Calculated properties

## uncovered (111) face of platinum, O atom (bonded to 3 Pt of the surface) of the adsorbed product of the step OMe* → O* + CH3* (earlier: OMe is adsorbed alone), 0.94 nm⁻² coverage
RPBE ΔSCF on r2SCAN+rVV10 geometries results
remark: not checked against measurements; the program warned about the relaxation's electronic state; the product may have lower forms
core-level O 1s binding-energy shift (relative to O bonded to H and C in gaseous MeOH, after adding the adsorbate-free surface's work function): -3.55 eV

## Si (space group P63/mmc), hexagonal-diamond structure, in tension along [2-1-10], other stresses relaxed
DFT-r2SCAN results
lateral strain in the [0001] direction at 1% elongation: -0.1 %
lateral strain in the [0001] direction at 2.5% elongation: -0.3 %
lateral strain in the [0001] direction at 5% elongation: -0.6 %
lateral strain in the [0001] direction at 7.5% elongation: -0.8 %
lateral strain in the [0001] direction at 10% elongation: -1.2 %
lateral strain in the [0001] direction at 12.5% elongation: -1.6 %

## wurtzite AlN (space group P63mc), Hf on Al's site next to Li on Al's site, charge +1, spin 1, about Cs symmetry, nucleus: Li with 4 N at 1.93 to 2.14 Å, part of the defect, 2.14 Å from the atom with the most spin
DD-PBE0 on HSE06 geometries results
isotropic hyperfine constant a(⁷Li): 6.52 MHz
lithium-7 axial hyperfine parameter (A∥ − a_iso)/2: -1.98 MHz
nuclear quadrupole coupling constant of lithium-7: 0.28 MHz
integrated spin magnetization in the atom's Voronoi volume: 0.087 electrons

## zinc-blende gallium monophosphide, point defect Au_Ga, charge -1, spin 1/2, about Cs symmetry, nucleus: Au with 4 P at 2.40 to 2.42 Å, part of the defect, 2.42 Å from the atom with the most spin
PBEsol on HSE06 geometries results
remark: transition-metal guests' couplings missed their lab check; the orbital term is left out, and may be large
A_iso(¹⁹⁷Au): -17.5 MHz
b(¹⁹⁷Au) (A_∥ = A_iso + 2b): 11.6 MHz

## reaction Rh(Me-amd)(CO)2* → Rh(Me-amd)(CO)* + CO* on Rh(111) precovered with 7.6 CO per nm², 1.57 nm² cell, Me-amd: N,N'-dimethylacetamidinate
harmonic transition-state theory on RPBE//rev-vdW-DF2 results
remark: any barrier to entering the layer is left out; may be too fast, as any rise to the separated fragments isn't counted
log10 of the unblocked reaction probability per gas-surface encounter at 300 °C (no blocking by the layer): -22.9

## CuAl2 (space group I4/mcm), randomly placed Ni atoms on Cu sites, 6.2 per 100 lattice sites, or 19% of the Cu sites, atoms at rest, averaged over directions
PBEsol + Kubo-Greenwood results
remark: the extrapolation to zero broadening is over 20% unsure; may be somewhat high, as the method gives the perfect crystal a resistivity too
residual electrical resistivity: 3.8 μΩ·cm
concentration-normalised residual resistivity of the defects: 0.61 μΩ cm per % of sites

## In-Ga-Zn oxide (amorphous, 4:1:1 metal atomic ratio), In atom (neighbours O at 2.03, 2.19, 2.24, 2.31 and 2.39 Å; nearest metal Ga at 3.26 Å; 1.79 Å from the defect) at an O vacancy with one H 4.0 Å away (charge 0; as H on metal; the missing O was bonded to 3 In and 1 Ga; the metals nearest to the vacant site are In at 1.8 Å, In at 1.9 Å, In at 2.5 Å, In at 3.3 Å and In at 3.4 Å)
DFT-r2SCAN results
remark: not checked against measurements; a learned potential made the glass; it may ionize in a larger cell; this method's Ga and In couplings were 30 to 70% too small in two measured radicals; the isotropic part lacks core polarization; this form is never the stable one in HSE06
a_iso(¹¹⁵In): 1588 MHz
A_min(¹¹⁵In) (hyperfine principal value of smallest magnitude): 1541 MHz
principal ¹¹⁵In hyperfine coupling constant of intermediate magnitude: 1546 MHz
¹¹⁵In hyperfine interaction along the principal axis of strongest coupling: 1677 MHz

## polar orthorhombic (Pca21) HfO2 with Ho on 12.5% of the cation sites and compensating vacancies on 3.12% of the O sites, stress-free, one quasi-random Hf28Ho4O62 cell
HSE06 on r2SCAN+rVV10 geometries results
remark: not checked against measurements; 4f levels left out
calculated band gap (counting any defect levels): 5.41 eV

## clean (001) face of HfO2 in the monoclinic phase, surface Hf atom (bonded to 5 O, and to O of the adsorbate; 1.3 Å below the adsorbate-free surface's top heavy atom) beside intact adsorbed Mo(CO)6, 0.95 nm⁻² coverage
r2SCAN ΔSCF on r2SCAN+rVV10 geometries results
remark: its lab check passed, but had no case like this; the surface is metastable, as it has a lower form; a bond of the surface opens; less sure for a transition metal in a compound
Hf 4f7/2 binding energy shift relative to the substrate peak: -0.09 eV
Hf 4f7/2 BE shift from the substrate line (initial-state part only): -0.18 eV
core-hole screening contribution to the Hf 4f7/2 BE shift relative to the substrate signal: 0.09 eV

## otherwise hydrogen-terminated Ge(001) 2x1 surface, reaction BCl3(g) → BCl2* + Cl* (dissociative adsorption; BCl2 goes to the Ge atom and Cl to the Sn atom) at neighbouring atoms of two dimers in one row (bare Ge and bare Sn), A = 2.56 nm² per surface cell
r2SCAN+rVV10 results
remark: not checked against measurements
energy of reaction, from isolated reactants to product: -1.64 eV

## 2H-MoTe2 (space group P63/mmc), interstitial N
DD-RSH-CAM results
remark: a lower state may be missing; this method missed its lab check
donor level (0/+) above E_v: 0.35 eV
donor level (0/+) below E_c: 0.79 eV

## SiH4* → SiH3* + H* on the Ni-terminated (100) surface of δ-Ni2Si (b < a < c setting) with 2.9 PF3/nm² preadsorbed, in-plane cell area 1.05 nm²
harmonic transition-state theory on RPBE//rev-vdW-DF2 results
log10 of the rate constant of the forward reaction in s⁻¹ at 200 °C: 13.0
log10 of the rate constant of the forward reaction in s⁻¹ at 300 °C: 13.1
log10 of the rate constant of the forward reaction in s⁻¹ at 400 °C: 13.1
log10 of the unblocked reaction probability per gas-surface encounter at 300 °C (no blocking by the layer): 0.0

## intermediate of the gas-phase ligand exchange Zr(N(CH3)2)4 + SiH2Cl2 → Zr(N(CH3)2)3Cl + SiH2ClN(CH3)2, singlet spin state, old bonds retained alongside the new
PW6B95-D3(BJ)//ωB97X-D3(BJ) results
remark: not checked against measurements
relative enthalpy ΔH at 298 K (isolated reactants taken as zero): -63.8 kJ mol⁻¹

## formerly bare ZrN(100) after exchanging 2.4 N per nm² for Cl at 3 Cl per N, removal of one surface atom as ZrCl(g), surface area of 0.84 nm² per cell
RPBE//r2SCAN+rVV10 results
remark: not checked against measurements; an upper bound
energy required for removal at the least strongly held site found, any ligands being taken from the surface: 6.39 eV

## amorphous In-Zn-O with In:Zn = 5:1, In atom (bonded to 6 O; 2.57 Å from the defect) at interstitial H (charge +1; as a hydroxyl; nearest metals Zn at 2.5 Å, In at 2.6 Å, In at 2.6 Å, In at 3.0 Å and Zn at 3.2 Å)
DFT-r2SCAN results
remark: such values missed their lab check, which had only other elements; a learned potential made the glass
C_Q (e²qQ/h) of ¹¹⁵In: 228 MHz
EFG asymmetry parameter η: 0.56

## elementary step CH2CC* → CHCC* + H* at the Co/Si-terminated (110) surface of CoSi2
optB88-vdW//rev-vdW-DF2 results
remark: not checked against measurements
reaction energy at infinite separation of the adsorbed species: 0.11 eV

## amorphous Ga-Zn-O with Ga:Zn = 2:1, O atom (bonded to 3 Ga; 3.95 Å from the defect) at an O vacancy holding two H (charge +2; as one H on metal and a hydroxyl; the missing O was bonded to 2 Ga and 1 Zn; nearest metals Zn at 1.7 Å, Ga at 1.8 Å, Ga at 3.1 Å, Ga at 3.3 Å and Ga at 3.3 Å)
DFT-r2SCAN results
remark: not checked against measurements; a learned potential made the glass; includes a lasting rearrangement of the glass; without the cell's charged background, about 0.2 eV higher per unit of positive charge; with the core hole its sign may differ
initial-state chemical shift of the O 1s binding energy from its mean in the defect-free film: 0.75 eV
ΔE_B(O 1s, initial state) with respect to the same site in the defect-free cell: 0.13 eV

## monoclinic-phase HfO2(010) between two Pt(111) electrodes, O atom (bonded to 1 Si at 1.75 Å and 3 Hf at 2.17 to 2.35 Å; bonded to the added Si; 4.1 Å into the monoclinic HfO2(010) from the electrode's outer plane) at Si on Hf's site (3.2 Å into the monoclinic HfO2(010) from the electrode's outer plane) in a stack
r2SCAN ΔSCF results
remark: atoms' shifts narrowly missed their lab check; one small model of the interface; atoms move off their sites; the shift's zero is unsure by a few tenths of an eV
O 1s core-level shift relative to the mean binding energy 3 to 5.5 Å from the metal in defect-free monoclinic HfO2(010): 1.14 eV

## wurtzite AlN with Zn on 8.33% of the cation sites and Hf on 8.33% of the cation sites, (0001) film at -2% biaxial strain, one quasi-random Al40Zn4Hf4N48 cell, lowest unconstrained path found for polarization reversal in 48 formula units
DFT-PBEsol results
remark: not checked against measurements
polarisation switching barrier: 92.7 meV per formula unit

## the gas-phase oxidative addition Co(CO)3 + CH4 → CoH(CH3)(CO)3
PW6B95-D3(BJ)//ωB97X-D3(BJ) results
remark: the same calculation in ωB97M-V missed its lab check on activation energies
doublet TS enthalpy relative to isolated reactants (T = 298 K): 96.5 kJ mol⁻¹

## gaseous SnMe3F, name: fluorotrimethyltin
binary-encounter-Bethe (BEB) theory on G0W0 levels//ωB97X-D3(BJ) results
remark: not checked against measurements
total electron impact ionisation cross-section at 12 eV: 0.318 Å²
total electron impact ionisation cross-section at 15 eV: 1.42 Å²
total electron impact ionisation cross-section at 20 eV: 4.81 Å²
total electron impact ionisation cross-section at 30 eV: 9.62 Å²
total electron impact ionisation cross-section at 50 eV: 13.5 Å²
total electron impact ionisation cross-section at 70 eV: 14.3 Å²

## vanadium aluminium carbide (V2AlC) (space group P63/mmc), point defect Pd_Al
PBEsol on r2SCAN geometries results
remark: not checked against measurements
solution energy of Pd relative to bulk Pd and bulk Al: 0.14 eV

## bare Ta(110), C atom (in C10H8Mg; bonded to H, 2 C and Mg; one of 5 alike) of reacted MgCp2 (split into C10H8Mg (on Ta) and 2 × H (on Ta)), coverage 0.81 per nm²
r2SCAN+rVV10 results
remark: other products may be lower
bond length d(C-H): 1.08 Å
lower end of the C–C bond-length range: 1.40 Å
largest bond length d(C–C): 1.41 Å
bond length d(C-Mg): 2.43 Å
vertical position with respect to the top non-H surface atom prior to adsorption: 3.8 Å

## Ta4N5 (space group I4/m), point defect Nb_Ta
DFT-r2SCAN results
remark: not checked against measurements
solution energy of Nb relative to bulk Nb and bulk Ta: -0.04 eV

## wet-chemical oxidation of the Si-H bond in a Si(SiH3)3-H cluster representing silicon by aqueous HO2⁻, non-concerted oxidation, 1 mol dm⁻³ etchant, no further explicit water molecules
DLPNO-CCSD(T)/CBS//B3LYP-D4 plus ωB97M-V/SMD solvation results
remark: this method missed its lab check; with so few waters the separated reactants lie too high, so the etchant seems too reactive
reactant-complex free energy at 25 °C, referenced to the free reactants: 25.8 kJ mol⁻¹
free energy of the adduct intermediate relative to the isolated reactants at 25 °C: -2.0 kJ mol⁻¹
relative free energy ΔG of transition state 2 (H–O formation with rupture of Si–H and O–O) at 25 °C with the separated reactants taken as zero: 47.7 kJ mol⁻¹
relative Gibbs energy of the post-reaction complex (25 °C, separated reactants as zero): -431.1 kJ mol⁻¹

## 4H-SiC (space group P63mc), F on C's site next to vanadium (V, which isn't a vacancy) on Si's site, 4H polytype, charge -1, spin 3/2, on the hexagonal site of Si and the quasi-cubic site of C, about Cs symmetry, nucleus: Si with 3 C at 1.86 to 1.93 Å, 2.77 Å from the atom with the most spin, mean of 2 alike
r2SCAN on HSE06 geometries results
remark: the isotropic part lacks core polarization
isotropic hyperfine constant a(²⁹Si): -45.8 MHz
b(²⁹Si) (A∥ = a + 2b): -6.66 MHz

## monoclinic gallium sesquioxide, Ca_Ga-C_O, most favourable atomic arrangement for each defect charge
DFT-r2SCAN results
remark: the supercell may bias an open shell's anisotropy; not checked against measurements
lowest eigenvalue of the elastic dipole tensor in charge state 0 (positive for lattice expansion): 8.7 eV
middle principal value of the elastic dipole tensor P_ij at q = 0 (positive = expands the crystal): 19.2 eV
maximum eigenvalue of the elastic dipole tensor P_ij for q = 0 (positive = expansive): 20.5 eV

## amorphous In-Ga-O with In:Ga = 2:1, O atom (bonded to 4 In; 3.87 Å from the defect) at an O vacancy (charge 0; the missing O was bonded to 2 In and 1 Ga; nearest metals In at 1.6 Å, Ga at 1.7 Å, In at 2.6 Å, In at 3.3 Å and In at 3.6 Å)
LAK on r2SCAN geometries results
remark: such values missed their lab check; a learned potential made the glass
¹⁷O quadrupolar coupling constant C_Q: -1.87 MHz

## PtAl2 (space group Fm-3m), O trapped at a vacancy of Al, O next to 3 Al, one Pt atom moved from its own site to a site of Al
RPBE on rescaled r2SCAN geometries results
remark: not checked against measurements; the lowest interstitial has a host atom off its site, which may take a high barrier to reach; in the undisturbed crystal it would dissolve less, bind to vacancies more strongly and perhaps move faster
E_b of interstitial O to the vacancy (no ZPE, E_b > 0 for attraction): 0.32 eV
energy released when the vacancy captures an interstitial O atom (positive if exothermic, with r²SCAN zero-point correction): 0.32 eV

## Si(CH3)3(N(C(CH3)(NCH3))(CH3))(ads) on nickel (111)
optB88-vdW//rev-vdW-DF2 results
remark: the same calculation in rev-vdW-DF2 missed its lab check on binding energies
adsorption Gibbs free energy ΔG_ads(T, p) at T = 200 °C and p = 10 Pa, harmonic approximation: 0.15 eV
adsorption Gibbs free energy ΔG_ads(T, p) at T = 300 °C and p = 10 Pa, harmonic approximation: 0.51 eV
adsorption Gibbs free energy ΔG_ads(T, p) at T = 400 °C and p = 10 Pa, harmonic approximation: 0.86 eV

## heterostructure of monolayer PtS2 on polar monolayer CuBiP2S6, supercell √3×√3 over 1×1, rotated 30°, polar layer adapted to fit, change from the polar dipole pointing away from PtS2 to pointing toward PtS2
HSE06-D3(BJ) on r2SCAN+rVV10 geometries results
remark: not checked against measurements
shift of the electrostatic potential in the vacuum above relative to that in the vacuum below: 0.619 V

## α-cristobalite SiO2(101) with a single-silanol surface concentration of 4.9 × 10¹⁴ cm⁻², reaction O-GaCl2* + H2O → O-GaCl(OH)* + HCl (co-reactant's ligand exchange; following O-H* + GaCl3 → O-GaCl2* + HCl; the grafted Ga is bonded to one O and one OH of the surface), in-plane supercell area of 1.63 nm²
transition-state theory on rev-vdW-DF2//r2SCAN+rVV10 results
remark: r2SCAN+rVV10 missed its lab check on barriers; a higher saddle may lie on the way
base-10 logarithm of the forward reaction rate (s⁻¹ per vacant site) for the gaseous reactant at 1 Torr and 200 °C: -3.2
base-10 logarithm of the forward reaction rate (s⁻¹ per vacant site) for the gaseous reactant at 1 Torr and 300 °C: -2.4
base-10 logarithm of the forward reaction rate (s⁻¹ per vacant site) for the gaseous reactant at 1 Torr and 400 °C: -1.8
log10 k for the surface reaction of the adsorbed reactant (k in s⁻¹, 100 °C): -5.0
log10 k for the surface reaction of the adsorbed reactant (k in s⁻¹, 200 °C): -1.3
log10 k for the surface reaction of the adsorbed reactant (k in s⁻¹, 300 °C): 1.1